DFT results

r²SCAN run on GaIr3Hf3Ge2 [P-62m], 193Ir Mössbauer spectrum finished: quadrupole splitting (QS) at the Ir site = 1.02 mm/s, V_zz at the Ir nucleus = 6.53 ×10²¹ V/m², EFG asymmetry parameter η at the Ir site = 0.26
r²SCAN run on La6Ir2C [P21/c], 193Ir Mössbauer spectrum finished: quadrupole splitting (QS) at the Ir site = 4.37 mm/s, V_zz at the Ir nucleus = 28.3 ×10²¹ V/m², EFG asymmetry parameter η at the Ir site = 0.14
r²SCAN run on AuRhTi [Imm2], 197Au Mössbauer spectrum finished: quadrupole splitting (QS) at the Au site = -2.29 mm/s, V_zz at the Au nucleus = -21.2 ×10²¹ V/m², EFG asymmetry parameter η at the Au site = 0.34
r²SCAN run on Al2Au2Pd3 [C2/m], 197Au Mössbauer spectrum finished: quadrupole splitting (QS) at the Au site = 1.72 mm/s, V_zz at the Au nucleus = 14.8 ×10²¹ V/m², EFG asymmetry parameter η at the Au site = 0.79
r²SCAN run on LaIrSi [P63/mmc], 193Ir Mössbauer spectrum finished: quadrupole splitting (QS) at the Ir site = 3.38 mm/s, V_zz at the Ir nucleus = 21.9 ×10²¹ V/m², EFG asymmetry parameter η at the Ir site = 0.00
r²SCAN+rVV10 run on Au2Cs6OBr2 [C2/m], 197Au Mössbauer spectrum finished: quadrupole splitting (QS) at the Au site = -0.23 mm/s, V_zz at the Au nucleus = -2.11 ×10²¹ V/m², EFG asymmetry parameter η at the Au site = 0.22
r²SCAN run on AuHf2B2 [Cmmm], 197Au Mössbauer spectrum finished: quadrupole splitting (QS) at the Au site = -0.59 mm/s, V_zz at the Au nucleus = -5.57 ×10²¹ V/m², EFG asymmetry parameter η at the Au site = 0.02
r²SCAN run on Au2PdY [Fmmm], 197Au Mössbauer spectrum finished: quadrupole splitting (QS) at the Au site = -0.87 mm/s, V_zz at the Au nucleus = -7.96 ×10²¹ V/m², EFG asymmetry parameter η at the Au site = 0.40